crystal & symmetry & case & method & remark & result \\
\hline
Pd$_{2}$Au$_{2}$Ag$_{3}$(100) surface & C2/m & 8.8 Å film & PBEsol & doubtful & work function 4.64 eV \\
La$_{4}$AsTe$_{3}$ & R$\bar{3}$m & - & rev-vdW-DF2 & doubtful: it includes the strain energy of another functional's geometry & E$_{f}$ -1.62 eV atom⁻¹ \\